Computed values

rev-vdW-DF2 gives a free-standing 2D crystal of InSbSe [Cm] (number of layers: 1) (remark: doubtful) an IP of 5.3 eV.
r2SCAN predicts that KTlSe2 (101) [I4/mcm] (13.2 Å thick layer) has an IP of 5.2 eV.
HISS gives InGa2AlO6 (001) [C2/c] (5.2 Å thick layer) an IP of 8.8 eV.
PBEsol gives RuAsSe (110) [P21/c] (8.2 Å thick layer) an IP of 4.9 eV.
LDA gives MgCdS2 (010) [Pmc21] (14.1 Å thick layer) an IP of 6.6 eV.
PBEsol predicts that the (11-20) surface of Pb2CdSn2S5 [R-3m] (4.1 Å film) has an IP of 4.9 eV.
r2SCAN+D4 predicts that In2Ga3AsSb4 (010) [Imm2] (4.4 Å thick layer) has an IP of 4.9 eV.
EV93 predicts that the (100) surface of BaMgS2 [Pnma] (10.7 Å film) has an IP of 4.8 eV.